Simulation summary

PBEsol run on (1 2 1) boundary between antiphase domains offset by 1/2[1 -1 1] in CsCl-structure NiAl (remark: not checked against measurements) finished: antiphase boundary energy = 0.806 J/m²
rev-vdW-DF2//r2SCAN+rVV10 run on MgCl2(10-14), ligand transfer Cl* + HCOOH → HCOO* + HCl, which hands HCOO to a top Mg atom (originally bonded to 5 Cl), 1.56 nm² cell (remark: not checked against measurements) finished: reactant adsorption energy before reaction (negative means binding) = -0.97 eV, energy of the separated products relative to the separated reactants = 0.03 eV, ΔE_rxn (separated reactants → adsorbed products, before desorption) = -0.28 eV, product desorption energy = 0.30 eV, ΔE (separated reactants → separated products, most stable surface structure found) = -0.13 eV
HSE06 + one-dimensional multiphonon theory run on monoclinic indium gallium zinc oxide (P2/m, monoclinic), technetium replacing gallium, cation-ordered cell, M = 2 μB at charge +2, M = 3 μB at charge +1 (remark: from an extrapolated curve; other routes probably dominate; such values missed their lab check badly, and real capture can be far faster) finished: direct multiphonon electron capture cross-section at 300 K, charge state +2 = 1.1e-16 cm², direct multiphonon electron capture cross-section at 150 K, charge state +2 = 1.7e-16 cm², direct multiphonon electron capture cross-section at 450 K, charge state +2 = 8.6e-17 cm², electron trapping coefficient at 300 K via direct multiphonon emission, trap charge state +2 prior to capture = 2.6e-09 cm³/s, local Arrhenius activation energy of the electron-capture cross-section σ_n at about 300 K, trap charge +2 before capture = -0.02 eV
PBEsol run on rock-salt magnesium monoxide, interstitial chlorine (Cl_i) diffusion, path: the lowest for long-range travel, charge +1 (remark: not checked against measurements) finished: ΔP_min, lowest principal value of the transition-state elastic dipole tensor less the orientational average of the ground-state one (P > 0 for expansion) = -10.0 eV, middle principal value of the elastic dipole difference between the transition state and the orientational average of the ground state, positive for expansion = -2.1 eV, largest principal value of the saddle-point elastic dipole tensor relative to the orientationally averaged ground-state dipole tensor (positive for lattice expansion) = 9.9 eV
RPBE//r2SCAN+rVV10 run on GaAs (001) (clean, c(4x4) beta reconstruction), reaction Ga(C2H5)3(g) → Ga(C2H5)2* + C2H5* (dissociative adsorption) at the two atoms of one dimer (bare As and bare As), middle dimer in its block, cell area 1.28 nm² (remark: not checked against measurements) finished: reactant adsorption energy (negative if bound) = 0.40 eV, reaction energy relative to the separated reactants = 0.13 eV
r²SCAN run on polar orthorhombic (Pca21) Hf0.5Zr0.5O2 with Sc on 6.25% of the cation sites and compensating vacancies on 1.56% of the O sites, (111) film at -1% biaxial strain, one quasi-random Hf15Zr15Sc2O63 cell, single domain, axis 1 the long one and 3 along the polarization as counted from fluorite (remark: not checked against measurements) finished: piezoelectric constant e33 = -1.22 C/m2, piezoelectric constant e31 = -1.24 C/m2, piezoelectric constant e32 = -1.48 C/m2, piezoelectric constant e15 = -0.18 C/m2, piezoelectric constant e24 = 0.68 C/m2
ωB97M-V//ωB97X-D3(BJ) run on gaseous CH2=CHCN, name: acrylonitrile (remark: more diffuse functions might bind the anion more; the ion is at best metastable; a dipole-bound anion wouldn't show in this basis) finished: electron affinity (adiabatic) = -0.02 eV
RPBE//r2SCAN+rVV10 run on H-adsorbed Ni(100) (θ = 1.0 H/nm², initially adsorbate-free surface), reaction H(g) → H(surface), periodic surface cell, 0.96 nm² in area (remark: r2SCAN+rVV10 missed its lab check) finished: mean reaction energy between zero coverage and this coverage = -2.64 eV
rev-vdW-DF2 run on vacancy of Se beside a vacancy of Se across the layer in free-standing monolayer 2H-WSe2 (remark: not checked against measurements) finished: E_form of the neutral state, Se-rich limit (μ_Se = bulk Se) = 4.85 eV, formation energy at q = 0 under tungsten-rich conditions = 3.37 eV, formation energy at q = 0 under selenium-rich conditions = 4.85 eV
r2SCAN with HSE06 band edges run on β-trisilicon tetranitride (P6_3/m, hexagonal), interstitial zinc atom (remark: a lower state may be missing; such peaks were too low in GaN) finished: luminescence band maximum for radiative capture of a hole by the defect with charge 0 = 2.17 eV
ωB97X-D3(BJ) run on gaseous Si(NCO)2⁺, doublet, cation of: bis(isocyanato)silicon finished: distance from central Si to ligand N = 1.636 Å, N–Si–N interatomic angle = 117 degrees
B2GP-PLYP-D3(BJ)//ωB97X-D3(BJ) run on gas-phase dissociative ionization e⁻ + BEt2Cl → BEtCl + C2H5⁺ + 2 e⁻ (remark: not checked against measurements) finished: thermochemical threshold at 0 K = 12.32 eV
r2SCAN+rVV10 run on isolated Cu adatom on Mo(110) with 25% Pd in the top layer (remark: the added element's arrangement is assumed) finished: d_min(adatom–Pd) at the saddle point of the lowest-energy hopping path = 2.43 Å, perpendicular height at the transition state for the most favourable hop, referenced to the clean surface's highest atom = 1.86 Å, q_Bader at the saddle point of the easiest hop = -0.09 e, magnitude of the adatom's Hirshfeld spin moment at the transition state of the lowest-barrier hop = 0.00 μ_B
optB88-vdW//rev-vdW-DF2 run on CH2CHCH on Si-terminated tetragonal WSi2(112) (remark: the same calculation in rev-vdW-DF2 missed its lab check) finished: formation energy relative to CH4(g) and H2(g) = 2.32 eV
transition-state theory on HSE06-D3(BJ)//r2SCAN+rVV10 run on methylated a-SiO2 slab modeling SiOCH, bearing 2.8 Si-CH3 groups and 1.4 OH groups per nm², reaction O-H* + MoO2Cl2 → O-MoO2Cl* + HCl at a full inhibitor layer of (dimethylamino)trimethylsilane (bound by SiMe3(NMe2) + H* → SiC3H9* + C2H7N; 0.7 per nm²), 1.45 nm² supercell, gas pressure 10 Pa (remark: not checked against measurements; one patch of a glass that a learned potential made; the slab may have a lower form; with estimated vibrations) finished: E_a(from adsorbed state, 400 °C) in the Arrhenius rate law = 1.06 eV, log10 of the rate constant from the adsorbed state in s⁻¹ at 400 °C = 4.6, log10 k_r (reverse reaction, k_r in s⁻¹) at 400 °C = 8.2, E_a for desorption of the gaseous product (Arrhenius, 400 °C) = 0.26 eV, log10 k_des (k_des in s⁻¹) for the gaseous product at 400 °C = 12.9, log10 of the reactive uptake coefficient at 400 °C = -8.0
ωB97X-D3(BJ) run on ScCl3·(CH3)2NNH2 adduct preceding gas-phase protolysis to Sc(CH3N(CH3)NH)Cl2 and HCl, spin multiplicity 1 finished: interatomic distance R(Sc-Cl) for the bond cleaved during the reaction = 2.33 Å, Mayer bond order for the scandium–chlorine bond that undergoes cleavage in the reaction = 0.94, interatomic distance R(H-N) for the bond cleaved during the reaction = 1.02 Å, Mayer bond order for the hydrogen–nitrogen bond that undergoes cleavage in the reaction = 0.94, Sc–N distance (bond formed in the reaction) = 2.22 Å, Mayer bond index of the Sc-N bond that the reaction creates = 0.61